Task: estimate the PBEsol (partly with r²SCAN force constants) + T-matrix and Boltzmann transport result for the Na_{Si} defect in 3C-carborundum (neutral defect with 3 unpaired electrons, concentration 1 × 10²⁰ cm⁻³) (remark: the same calculation in r2SCAN missed its lab check; leaves out scattering by the defect's spin or reorientation; may not be converged in the phonon mesh; the change in the bonds probably reaches beyond the atoms calculated; from a small supercell, whose images affect the defect strongly).
Answer: lattice thermal conductivity at 300 K (free paths limited by boundaries to 20 nm) 27.6 W/(m K), lattice thermal conductivity at 300 K (free paths limited by boundaries to 100 nm) 57.6 W/(m K) and lattice thermal conductivity at 300 K (free paths limited by boundaries to 1000 nm) 97.2 W/(m K)

Q: What does r²SCAN with half a core hole give for an O atom (of a hydroxyl; neighbours In at 2.21 Å (which has 6 O), In at 2.25 Å (6 O), In at 2.41 Å (7 O); H at 0.973 Å; 0.97 Å from the defect) at interstitial H (charge +1; as a hydroxyl; nearest metals In at 2.7 Å, In at 2.8 Å, In at 2.8 Å, Ga at 3.0 Å and In at 3.2 Å) in amorphous In-Ga mixed oxide with a molar In-to-Ga ratio of 3:1 (remark: such values missed their lab check; a learned potential made the glass; includes a lasting rearrangement of the glass)?
A: The shift of the onset of the O K-edge absorption (relative to the same atom without the defect) is 2.10 eV and the shift of the centroid of the O K-edge absorption (relative to the same atom without the defect) is 1.31 eV.

Task: estimate the HISS result for O vacancy near the amorphous Al₂O₃/amorphous InGaZn₄O₇ interface (5.2 Å into the amorphous Al2O3 from interface 1, total charge +2, reaction: H in the O vacancy + H on a nearby anion → the vacancy + H2) (remark: one path at one site in one model; an end point may not be fully relaxed; may include a change elsewhere in the stack; more than one step, with one saddle converged; the path dips below its end; the products have a lower arrangement; not checked against measurements).
Answer: reverse barrier 0.29 eV

Task: estimate the harmonic transition-state theory on r²SCAN+rVV10//rev-vdW-DF2 result for NH₂* dissociation to NH* + H* on Si-terminated IrSi(011) (cell axes ordered b < a < c) (remark: the same calculation in rev-vdW-DF2 missed its lab check on barriers).
Answer: log10 of the forward rate constant in s⁻¹ (200 °C) -3.7, log10 of the forward rate constant in s⁻¹ (300 °C) -0.9, log10 of the forward rate constant in s⁻¹ (400 °C) 1.0 and log10 of the backward rate constant in s⁻¹ (300 °C, per site at unit coverages) 7.5

Q: What does CCSD(T)//ωB97X-D3(BJ) give for the gas-phase reaction NH3 + cyclo[CH2SiH2CH2SiH2] → CH3SiH2CH2SiH2NH2 (second reactant: a molecular model of a carbosilane ring of two Si; surface modeled: a low-k organosilicate) (remark: not checked against measurements)?
A: The activation enthalpy at 298 K (from separated reactants, singlet path) is 133.9 kJ/mol.

Task: estimate the rev-vdW-DF2 result for one nickel atom incorporated in MnP-type RhSi at the silicon lattice site 2.6 Å below the (011) surface terminated by silicon (b < a < c setting) (remark: this method missed its lab check on pure metals).
Answer: substitution energy (Ni taken from ferromagnetic solid Ni, Si returned to solid Si) 2.69 eV and segregation energy (from the like site 4.2 Å deep, negative if this site is favored) 0.02 eV

Task: estimate the r²SCAN+rVV10 result for a free-standing (112) film of 8 cation layers cut from tetragonal (P42/nmc) HfO2 (indexed on a 3.6 × 3.6 × 5.2 Å cell, with 2 H2O taken up on each face per 36 Å² cell) (remark: this method missed its lab check; it may have no barrier to the lower form; only metastable).
Answer: surface energy (mean of both faces, relative to the crystal and free H2O at 0 K) 0.39 J/m2 and energy change from the bare film (per H2O taken up, negative if favorable) -1.922 eV

Task: estimate the HSE06 on r²SCAN geometries result for an O atom (bonded to 3 In; 1.91 Å from the defect) at interstitial H (charge +1; as a hydroxyl; nearest metals In at 2.3 Å, In at 2.5 Å, In at 2.6 Å, Ga at 2.6 Å and In at 3.2 Å) in amorphous 5:1:3 indium-gallium-zinc oxide (remark: such values missed their lab check; a learned potential made the glass).
Answer: quadrupole coupling C_Q of ¹⁷O 4.99 MHz

Task: estimate the scalar-relativistic r²SCAN result for the isolated neutral K–Tl diatomic system (lowest-energy electronic solution found, interaction potential in units of the bare nucleus–nucleus Coulomb energy) (remark: not checked against measurements; lacks spin-orbit coupling, which matters here).
Answer: screening function (1 Å apart) 0.00806, screening function (1.1 Å apart) 0.00594, screening function (1.2 Å apart) 0.00441, screening function (1.3 Å apart) 0.00330, screening function (1.4 Å apart) 0.00247 and screening function (1.5 Å apart) 0.00185

Q: What does DD-PBE0 on HSE06 geometries give for a vacancy of Ga in beta-Ga2O3 (space group C2/m) (charge 0, spin 1/2, on the Ga site with 4 O at a mean 1.84 Å, about C1 symmetry, nucleus: Ga with 5 O at 1.87 to 2.08 Å, part of the defect, 3.19 Å from the atom with the most spin) (remark: this charge is never the stable one; the isotropic part lacks core polarization)?
A: The isotropic ⁶⁹Ga hyperfine coupling a is -3.98 MHz and the axial ⁶⁹Ga hyperfine coupling b (A∥ = a + 2b) is 0.44 MHz.

Task: estimate the r²SCAN result for the Ta-terminated rock-salt TaN(111)/fcc Al(111) interface (stacking from bottom to top, 13:16 coincidence cell, strain ≤ 0.4%, close-packed rows rotated by 14° from one crystal to the next) (remark: an idealized interface).
Answer: interlayer spacing (between the lower TaN and the upper Al) 2.32 Å, shortest N-Al distance (between the lower TaN and the upper Al) 3.55 Å and shortest Ta-Al distance (between the lower TaN and the upper Al) 2.64 Å

Task: estimate the PBEsol + Landauer transport result for the bcc molybdenum (001) junction containing 3.4 oxygen atoms per square nanometre at the interface (stacking from bottom to top, close-packed rows parallel) (remark: the same calculation in r2SCAN missed its lab check on sharp joins of pure metals; an idealized interface).
Answer: specific resistance 0.327 fΩ m², mean electron reflection probability 29.4 % and Landauer conductance per area 0.8996 ×10¹⁵ S/m²

Q: What does RPBE//rev-vdW-DF2 give for the reaction Ru(EtCp)(dmpd)* → Ru(dmpd)* + (EtCp)* on Ru(0001) precovered with 1.3 (EtCp) per nm² (1.59 nm² cell, dmpd: 2,4-dimethylpentadienyl) (remark: DFT didn't follow the whole path; the saddle is mainly another motion than the bond's breaking; the clean surface's value is doubtful)?
A: The energy of the transition state less that on the clean surface, both relative to the gas is 0.74 eV.

Task: estimate the r²SCAN result for an O atom (bonded to 1 In and 3 Zn; 2.85 Å from the defect) at interstitial H (charge -1; as H on metal; nearest metals Zn at 1.6 Å, Zn at 1.9 Å, Zn at 2.4 Å, Zn at 2.4 Å and Zn at 2.9 Å) in amorphous In-Zn mixed oxide with a molar In-to-Zn ratio of 1:5 (remark: such values missed their lab check; a learned potential made the glass; usually not the lowest form at this charge).
Answer: quadrupole coupling C_Q of ¹⁷O -2.73 MHz and field-gradient asymmetry η 0.62

Q: What does r²SCAN+rVV10 give for the band of the N-H stretch of weakly hydrogen-bonded NH bonded to two Si (2 modes per cell) at the reacting site before the step N-H* + MoCl5 → N-MoCl4* + HCl on β-Si3N4(0001) with 6.0 NH2 and 6.0 NH per nm² (1.5 nm² cell) (remark: such values missed their lab check in r2SCAN+rVV10; rough for a hydrogen-bonded group)?
A: The anharmonic wavenumber (Morse estimate) is 3222 cm-1.

Task: estimate the rev-vdW-DF2 result for a single Ag atom adsorbed on a suspended 2H-MoSe₂ monolayer (remark: not checked against measurements).
Answer: binding energy of the free neutral atom to the sheet (positive if bound) 0.70 eV

Q: What does ωB97M-V//r²SCAN+rVV10 give for the reaction HfCpCl3 → Hf(C5H5)Cl2* + Cl* (HfCpCl3 = trichloro(cyclopentadienyl)hafnium) on amorphous Ta₂O₅ with 4.7 OH per 100 Å² of surface (slab cell with a surface area of 1.27 nm²) (remark: r2SCAN+rVV10 missed its lab check on barriers; one patch of a glass that a learned potential made; the saddle may be that of another motion; the slab has a lower form)?
A: The transition-state energy (relative to the separated reactants) is -1.16 eV.

Q: What does r²SCAN with HSE06 band edges give for the W_{Zr} defect in polar orthorhombic zirconium(IV) oxide (remark: a further charge may be stable)?
A: The highest stable charge is 2 e.

Task: estimate the PBEsol on HSE06 geometries result for interstitial H (charge -1; 0.1 Å into the Si from the interface; nearest its centre are H at 0.0 Å, Si at 1.5 Å and O at 2.3 Å) in a stack of SiO₂-covered Si(110) (remark: atoms' shifts narrowly missed their lab check; one small model of the interface).
Answer: initial-state Si 2p binding-energy shift caused by the defect (mean over 2 atoms 3.8 Å from the defect's centre) -0.24 eV, initial-state Si 2p binding-energy shift caused by the defect (one atom 3.9 Å from the defect's centre, the lower in value of 2 sorts there) -0.40 eV and initial-state Si 2p binding-energy shift caused by the defect (one atom 3.9 Å from the defect's centre, the higher in value of 2 sorts there) -0.31 eV

Q: What does r²SCAN give for a Zn atom (bonded to 4 O; 2.56 Å from the defect) at an O vacancy holding two H (charge +2; as one H on metal and a hydroxyl; the missing O was bonded to 2 In, 1 Ga and 1 Zn; nearest metals Ga at 1.9 Å, Zn at 2.1 Å, In at 2.3 Å, In at 2.5 Å and Zn at 3.3 Å) in melt-quenched amorphous InGaZnO₄ (quench rate 3 K/ps) (remark: not checked against measurements; a learned potential made the glass; without the cell's charged background, about 0.2 eV higher per unit of positive charge; with the core hole its sign may differ)?
A: The initial-state Zn 1s binding-energy shift (relative to its element's mean in the defect-free film) is -0.02 eV and the initial-state Zn 1s binding-energy shift (relative to the same atom without the defect) is 0.12 eV.

Task: estimate the r²SCAN with semicore states result for an In atom (bonded to 6 O at 2.10 to 2.55 Å) in amorphous In-Ga mixed oxide with a molar In-to-Ga ratio of 1:1 (defect-free, melt-quenched sample 1) (remark: such values missed their lab check, which had only other elements; a learned potential made the glass).
Answer: quadrupole coupling C_Q of ¹¹⁵In 269 MHz

Q: What does r²SCAN+rVV10 give for an F atom (bonded to Si of the surface; accepting an H bond from O) of reacted NF3 (split into N (on Si) and 3 × F (on Si)) on Si(100)-(2×1):H,OH with one of each on every dimer and all OH along the same edge of the row (adsorption density 0.85 nm⁻²) (remark: other products may be lower)?
A: The bond length F-Si (to the surface) is 1.68 Å, the hydrogen-bond length from H to its acceptor (accepted from O) is 2.05 Å and the height above the adsorbate-free surface's top heavy atom is 0.3 Å.

Task: estimate the HSE06 result for H_O in a-InGaO (In:Ga = 1:5) (site average) (remark: a learned potential made the glass; not checked against measurements; leaves out levels buried in the valence band, so may be too shallow; some of its traps are shallow in r2SCAN, and may ionise in a larger cell).
Answer: filled Kohn-Sham defect level relative to the conduction band minimum (charge -1) -1.42 eV

Task: estimate the HSE06-D3(BJ)//r²SCAN+rVV10 result for the reaction Mg* + 2 Cl* + 2 NH3(g) → Mg vacancy + Mg(NH2)2(g) + 2 HCl(g) at a top Mg atom (originally bonded to 5 Cl) on MgCl2(10-14) (1.56 nm² cell) (remark: r2SCAN+rVV10 missed its lab check on which materials etch).
Answer: overall reaction energy per atom removed 6.56 eV

Q: What does optB86b-vdW on r²SCAN geometries give for Cu dissolved in V₂N (divanadium nitride) (space group No. 162) (rich conditions defined by equilibrium with the elemental solids or by vacancy formation energies falling to zero, other intermetallic or compound phases disregarded) (remark: the same calculation in r2SCAN missed its lab check)?
A: The equilibrium activation energy of diffusion by V vacancies, from its most stable site (V-rich) is 5.27 eV and the equilibrium activation energy of diffusion by V vacancies, from its most stable site (N-rich) is 3.62 eV.

Q: What does PBEsol Born charges give for the cell's unreacted O-H bonds (14, held in place) around the step O-H* + MoF6 → O-MoF5* + HF on hydroxylated (0001) surface of α-Al₂O₃ at a bridging OH coverage of 15.3 nm⁻² (A_cell = 1.4 nm²) (remark: not checked against measurements; the product may have lower forms; rough, from few k-points)?
A: The summed infrared intensity of their stretches (after the step, field normal to the surface) is 87 km/mol.

Task: estimate the LAK ΔSCF on r²SCAN geometries result for an In atom (neighbours O at 2.12, 2.13, 2.18, 2.22 and 2.28 Å; H at 1.95 Å; nearest metal Ga at 2.95 Å; 1.95 Å from the defect) at an O vacancy holding two H (charge 0; as two H on metals; the missing O was bonded to 4 In; nearest metals In at 2.1 Å, In at 2.2 Å, In at 2.6 Å, In at 2.6 Å and In at 3.5 Å) in amorphous In-Ga oxide (In:Ga = 2:1) (remark: not checked against measurements; a learned potential made the glass).
Answer: core-level In 3d binding-energy shift (relative to its element's mean in the defect-free film) 0.21 eV

Q: What does B2GP-PLYP-D3(BJ)//ωB97X-D3(BJ) give for the gas-phase dissociation TaCl4(OSiMe3) → TaCl4 + OSiMe3 (remark: not checked against measurements)?
A: The bond dissociation energy at 0 K is 5.18 eV.

Task: estimate the transition-state theory on RPBE with r²SCAN+rVV10's prefactor result for an adsorbed Mo monomer on a pseudomorphic Ta double layer on W(110) (remark: not checked against measurements; the added element's arrangement is assumed).
Answer: rate per path of hopping in the easiest direction (25 °C) 11000 s⁻¹, rate per path of hopping in the easiest direction (100 °C) 530000 s⁻¹, rate per path of hopping in the easiest direction (250 °C) 4.4e+07 s⁻¹ and rate per path of hopping in the easiest direction (400 °C) 5e+08 s⁻¹

Task: estimate the B3LYP-D4/C-PCM result for the third intermediate in the aqueous cleavage of the Si-N bond of Si(SiH3)(NH2)2-NHSiH3 (a cluster model of silicon-rich nitride) by water (3 further explicit waters, in pure water, associative path; at this point: adduct).
Answer: Si-N distance (bond to the leaving group) 2.107 Å, Si-O distance (new bond) 1.604 Å and angle between the new bond and the bond to the leaving group 89 degrees

Q: What does LAK + defect scattering theory give for off-center substitutional C at the Au site in AuAl (space group No. 11) (Au(2e) site, first neighbor Al at 2.61 Å, monoclinic β = 92°) (remark: not checked against measurements; a host atom left its site as it relaxed; may depend on the cell's size)?
A: The residual resistivity in the dilute limit (averaged over directions) is 29.0 μΩ cm per at.%.

Q: What does PBEsol ΔSCF on HSE06 geometries give for a Hf atom (bonded to 7 O at 2.02 to 2.28 Å; 6.4 Å into the orthorhombic Hf0.5Zr0.5O2 from the interface) in a stack of orthorhombic Hf0.5Zr0.5O2(100) on amorphous Al2O3 (remark: atoms' shifts narrowly missed their lab check; one small model of the interface; the alloy is an ordered stand-in; the frozen core made Hf's shifts 21% too large in test molecules)?
A: The core-level Hf 4f binding-energy shift (relative to the mean line inside the orthorhombic Hf0.5Zr0.5O2) is -0.05 eV, the initial-state part of the Hf 4f shift (relative to the mean line inside the orthorhombic Hf0.5Zr0.5O2) is -0.05 eV and the final-state (screening) part of the Hf 4f shift (relative to the mean line inside the orthorhombic Hf0.5Zr0.5O2) is 0.00 eV.